Computed values

Calculations on fcc Cu(100) deposited on tetragonal AlGaAs₂(001) [zincblende (100)] with r2SCAN+rVV10 yield a shortest distance across of 2.42 Å and an interface dipole of 0.17 eV.
Calculations on fcc Cu(111) deposited on monoclinic PbTi₃O₇(001) with r2SCAN+rVV10 yield a shortest distance across of 1.99 Å and an interface dipole of 0.13 eV.
Calculations on Fm-3m Co2MnSi(111) on Fm-3m SrPo(100) with r2SCAN+rVV10 yield a shortest distance across of 2.70 Å.
Calculations on P4/mmm CoPt(001) on R-3m NaRhO2(10-14) with r2SCAN+rVV10 yield a shortest distance across of 1.90 Å and an interface dipole of 0.58 eV.
With r2SCAN+rVV10, we obtain for I-4 Ti3Ge(110) on Cmc21 Si2N2O(110) a shortest distance across of 1.91 Å and an interface dipole of -0.61 eV.
Calculations on Fm-3m Co2MnAl(110) on I-42d ZnSnP2(110) with r2SCAN+rVV10 yield a shortest distance across of 2.13 Å and an interface dipole of 0.21 eV.
With r2SCAN+rVV10, we obtain for α-Pt₂Si(112) deposited on orthorhombic Sb₂S₃(100) a shortest distance across of 2.35 Å and an interface dipole of 0.75 eV.
With r2SCAN+rVV10, we obtain for hexagonal PdTe(101̄1) deposited on hexagonal CdSe(101̄0) a shortest distance across of 2.57 Å and an interface dipole of -0.16 eV.